Calculated properties

- aqueous GeCl(OH)₂-OGeH₃ + H₂O₂ reaction (Ge–O cleaved, etchant O–O bond preserved, GeO₂ cluster model), associative attack at 1 molar etchant, with 3 more water molecules included explicitly: LC-ωPBE-D3(BJ)/SMD//B3LYP-D4 (remark: this method missed its lab check) largest free energy barrier at 25 °C measured from the reactants or any preceding minimum 55.7 kJ mol⁻¹, log₁₀(k_TST/s⁻¹) per bond (25 °C, [etchant] = 1 M) 3.0
- neutral Si–N hydrolysis of Si(NH₂)₂F-NH₂ (Si3N4 cluster model) in water, pure water, 3 explicit water molecules added, associative alternative to the lowest pathway identified: r2SCAN-D4/SMD//B3LYP-D4 (remark: this method missed its lab check; ωB97M-V's Si-N barriers are far below those from measured etch rates) largest free energy barrier at 25 °C measured from the reactants or any preceding minimum 44.6 kJ mol⁻¹